DFT results

- amorphous HfO2 surface with an OH density of 6.7 nm⁻², reaction [C8H17S]* + Hf(NMe2)4 → NMe2* + [C8H17S]Hf(NMe2)3 (Hf(NMe2)4 = tetrakis(dimethylamido)hafnium) at a full inhibitor layer of 1-octanethiol (bound by OctSH + OH* → C8H17S* + H2O; 4.2 per nm²), less one molecule per cell,, surface cell area 1.19 nm²: ωB97M-V//r2SCAN+rVV10 (remark: not checked against measurements; one patch of a glass that a learned potential made) E(adsorbed products) − E(separated reactants) -0.56 eV